According to PBEsol, the band of the O-H stretch of weakly hydrogen-bonded OH bonded to Si (the higher in wavenumber of 2 such; 2 modes per cell) at the reacting site before the step Hf-O-H* + ZrCl4 → Hf-O-ZrCl3* + HCl (earlier: HfCl4 binds at O-H and loses Cl as HCl, then H2O replaces the grafted group's Cl with OH, releasing HCl (three times)) on SiO₂(101) (α-cristobalite, 4.9 single silanols/nm²) (A_cell = 1.6 nm²) (remark: not checked against measurements; rough, from few k-points) has an in-plane infrared intensity I_x + I_y per cell of 670 km/mol.